HSE06 predicts that a •N≡Ga2Al dangling bond with an added F, near the interface of Si<sub>3</sub>N<sub>4</sub> on polar-face Al<sub>0.25</sub>Ga<sub>0.75</sub>N (1.0 Å deep in Al<sub>0.25</sub>Ga<sub>0.75</sub>N, interface 2, N-face (000-1) Al<sub>0.25</sub>Ga<sub>0.75</sub>N/Si<sub>3</sub>N<sub>4</sub>) (remark: one site in one model; the defect moves or rebonds away from this site; the site was built around H, so may be tight; a lower structure may be missing; the passivant doesn't stay bonded at the defect; a nearby site is lower; a lower state of another sort isn't counted; its depth differs with its charge; not checked against measurements) has a binding energy with respect to free atomic fluorine (positive if favorable) for a Fermi level at the Al<sub>0.25</sub>Ga<sub>0.75</sub>N valence band edge of 1.34 eV.
HSE06 ΔSCF predicts that an O atom (bonded to 1 Al at 1.76 Å, 1 Ga at 1.85 Å and 1 Mg at 1.99 Å; bonded to the added Mg; 0.5 Å into the amorphous Al2O3 from the interface) at a Ga dangling bond (backed by two As and one O) with Mg in place of the Ga (charge 0; at the interface) in a stack of Al<sub>2</sub>O<sub>3</sub>/Ga-terminated GaAs(001) (remark: atoms' shifts narrowly missed their lab check; one small model of the interface; includes a wider rearrangement of the stack; atoms move off their sites; the defect has rebonded away from its first site) has an O 1s binding energy shift with respect to the same atom without the defect of -0.08 eV.
ωB97X-D3(BJ) gives the gas-phase protonolysis TS for Sn(CH<sub>3</sub>)<sub>4</sub> + N<sub>2</sub>H<sub>4</sub> → Sn(NH<sub>2</sub>NH)(CH<sub>3</sub>)<sub>3</sub> + CH<sub>4</sub> (on the singlet potential energy surface) a bond-forming H···C distance of 1.59 Å and a Mayer bond order of the forming H-C bond of 0.44.
r2SCAN predicts that the O-C pair (O<sub>N</sub>–C<sub>N</sub>) in cubic BN in F-43m (charge 0, Cs symmetry, atom: the defect's O, with 4 B as neighbours) has a largest wavenumber from the one-atom partial Hessian (rest of the lattice frozen) of 646 cm-1, a single-atom vibrational frequency along the axis of intermediate stiffness with all other atoms frozen of 629 cm-1 and a lowest principal Einstein frequency of the atom with the rest of the lattice held fixed of 588 cm-1.